When the V_Zr-W_Hf complex in ordered Hf₀.₅Zr₀.₅O₂ in Pc (polar orthorhombic phase, Hf and Zr in alternate (001) planes, charge -3, spin 1/2, about C1 symmetry, nucleus: O with 1 W at 1.77 Å and 1 Zr at 2.20 Å, 1.77 Å from the atom with the most spin) is calculated with DFT-HSE06, the ¹⁷O hyperfine coupling (A_xx + A_yy + A_zz)/3 is 2.32 MHz, the ¹⁷O anisotropic HFCC A_aniso (A∥ = A_iso + 2A_aniso) is -3.23 MHz, the quadrupolar coupling constant χ of oxygen-17 is 1.33 MHz, the EFG asymmetry parameter η is 0.57, the integrated spin magnetization in the atom's Voronoi volume is -0.016 electrons and the l = 0 projected spin population in the atom's PAW sphere is -0.001 electrons.

We ran HSEsol on the Y_Hf-F_O complex in monoclinic hafnium oxide in P2₁/c (most stable geometry for each charge state) (remark: not checked against measurements) and found that its (0/+1) level relative to the valence band maximum is 0.22 eV, its pressure coefficient of ε(+1/0) − E_V is 10 meV/GPa and its d[E_C − ε(+1/0)]/dP is 2 meV/GPa.